Compound & Case & Method & Remark & Lower estimate of log10 of the relative uptake rate, Mo(110) vs. Si3N4, at T = 150 °C & Lower estimate of log10 of the relative uptake rate, Mo(110) vs. Si3N4, at T = 250 °C & Lower estimate of log10 of the relative uptake rate, Mo(110) vs. Si3N4, at T = 350 °C & Upper limit of log10 of the uptake rate on Mo(110) over that on Si3N4 at 150 °C & Upper limit of log10 of the uptake rate on Mo(110) over that on Si3N4 at 250 °C & Upper limit of log10 of the uptake rate on Mo(110) over that on Si3N4 at 350 °C \\
\hline
bare Mo(110) versus amorphous Si3N4 with 4.3 NH2 and 4.3 NH per nm² & initial uptake of Mo(C6H6)2 after the inhibitor (dimethylamino)trimethylsilane (100 Pa; a full layer wherever it stays), p_precursor = 10 Pa & transition-state theory on r²SCAN+rVV10 (no better than guessing on published processes) & this method missed its lab check on sticking probabilities; first steps on ideal surfaces, not a film's selectivity; one patch of a glass that a learned potential made; the limits are for a further step that takes 1 s or no time; the slab has a lower form; this approach missed its lab check on selectivity; uptake on Mo(110) is rough; uptake on Si3N4 may be too low & 10.2 & 8.3 & 7.0 & 13.9 & 11.1 & 9.3 \\